vdW-DF-cx gives C1 I2 La2 (space group P$\bar{3}$m1) a volume of 31.0 Å³/atom.
HSE06 predicts that chromium monoselenide (space group P6$_{3}$/mmc) (remark: doubtful: it includes the strain energy of another functional's geometry) has an E$_{form}$ of -0.68 eV/atom.
BEEF-vdW gives Ag1 In3 Ni1 Rh1 (space group Amm2) ((001) biaxial strain, ε = -2%) a mean density of states in a window of roughly ±0.2 eV centred on E$_{F}$ of 0.456 states/eV per atom and a mean in-plane stress (negative in compression) of -3.379 GPa.
MACE-MPA-0 (machine-learned potential) gives Al3 As2 Sb1 (space group Immm) an E$_{form}$ of -0.12 eV/atom.